4H-silicon carbide, complex of Si-site B and interstitial C (B_Si–C_i), 4H polytype, charge 0, Cs symmetry, local vibrational mode: the 3rd highest of 5; r2SCAN; change in harmonic wavenumber when the defect's carbon-12 atom is replaced by carbon-13: -21.2 cm⁻¹
baddeleyite-type hafnium dioxide, complex of Hf-site Ca and O-site N (Ca_Hf–N_O), charge +2, at a 3-fold site of O, C1 symmetry, local vibrational mode: the highest of 2; r2SCAN (remark: its lab check passed, but had no case like this); ν_harm(¹⁵N) − ν_harm(¹⁴N) for isotopic substitution of the defect N: -20.9 cm⁻¹; harmonic wavenumber shift Δν for ¹⁸O-for-¹⁶O substitution at one oxygen atom 1.35 Å from the defect's nitrogen: -16.2 cm⁻¹
wurtzite GaN (P63mc), Sc on Ga's site next to interstitial H, charge -1, Cs symmetry, local vibrational mode: the highest of 4, mainly a stretch of Sc-H; r2SCAN; H→D isotope shift of the defect's harmonic vibrational frequency: -467.2 cm⁻¹; ν(H)/ν(D) (harmonic, H → D at the defect): 1.398
diamond (carbon), complex of a monovacancy and interstitial H (V_C–H_i), charge -1, C3v symmetry, local vibrational mode: the highest of 2, mainly a stretch of C-H; r2SCAN; H→D isotope shift of the defect's harmonic vibrational frequency: -812.5 cm⁻¹; ν(H)/ν(D) (harmonic, H → D at the defect): 1.360; harmonic wavenumber shift on replacing ¹²C with ¹³C at a neighboring site 1.07 Å from the defect H atom: -8.8 cm⁻¹
beta-Si3N4 (P63/m), C on N's site next to interstitial O, charge +2, C1 symmetry, local vibrational mode: the 2nd highest of 2, in a phonon gap; r2SCAN (remark: its lab check passed, but had no case like this; may lie within the host's longitudinal optical band); change in harmonic wavenumber when the defect's carbon-12 atom is replaced by carbon-13: -1.1 cm⁻¹; harmonic ¹⁶O → ¹⁸O isotope shift for the defect O atom: -6.7 cm⁻¹
anatase titania, complex of O-site F and interstitial H (F_O–H_i), charge +2, C1 but nearly Cs symmetry, local vibrational mode: the highest of 2, mainly a stretch of O-H; r2SCAN (remark: the defect's name may not fit its relaxed structure); H→D isotope shift of the defect's harmonic vibrational frequency: -974.7 cm⁻¹; ν(H)/ν(D) (harmonic, H → D at the defect): 1.375; harmonic wavenumber shift Δν for ¹⁸O-for-¹⁶O substitution at one oxygen atom 0.98 Å from the defect's hydrogen: -11.2 cm⁻¹
silicon, complex of C at a substitutional site and S at a substitutional site (C_Si–S_Si), charge +1, C3v symmetry, local vibrational mode: the only one, 2-fold degenerate; r2SCAN; change in harmonic wavenumber when the defect's carbon-12 atom is replaced by carbon-13: -22.7 cm⁻¹
ordered Hf0.5Zr0.5O2 (Pc), complex of O-site F and interstitial H (F_O–H_i), polar orthorhombic phase, Hf and Zr in alternate (001) planes, charge -2, at a 3-fold site of O, C1 symmetry, local vibrational mode: the highest of 3; r2SCAN; H→D isotope shift of the defect's harmonic vibrational frequency: -490.5 cm⁻¹; ν(H)/ν(D) (harmonic, H → D at the defect): 1.403